## Th2Tc3CoSi4 (Ccce), (132) surface, no spin
r2SCAN results
surface energy γ: 1.75 J/m^2

## MgBe4N3 (P-31m)
r2SCAN results
theoretical smallest direct band-gap energy Eg,dir: 1.31 eV

## ZnHfTiO5 (zinc hafnium titanium oxide) (Pmma), (100) facet
r2SCAN results
surface energy γ: 0.99 J/m^2

## L-SbOF (Pnma)
an optimally tuned hybrid (PBE-based) results
optimally tuned short-range exact-exchange fraction: 42.3 %
⟨r²⟩ − ⟨r⟩² of the Wannier function used for tuning: 1.61 Å²

## Li5Ta24Se49 (lithium tantalum selenide) (Cm)
r2SCAN+rVV10 results
cell volume per atom: 21.9 Å³/atom

## RaB2O4 (R-3), (10-17) surface
r2SCAN+rVV10 results
surface energy γ: 0.55 J/m^2

## Ca4Nb2O9 (calcium niobium oxide) (P21/c)
r2SCAN results
depth of the in-gap state of the self-trapped hole: 2.44 eV
self-trapped hole (STH) binding energy: 1.05 eV

## indium monophosphide (P42/mnm)
a learned potential, on slabs that it relaxed and DFT didn't results
⟨γ⟩_Wulff (MLIP-relaxed slabs, not DFT-relaxed): 0.70 J/m^2
Wulff area fraction of the main facet family from slabs relaxed with a machine-learning potential but not with DFT: 43 %
flatness of the Wulff construction from slabs optimized with a machine-learned interatomic potential and not with DFT: 1
equilibrium morphology elongation (slabs optimised with an ML potential, not with DFT): 1.26
ECS sphericity from MLFF-relaxed slabs without DFT relaxation: 0.91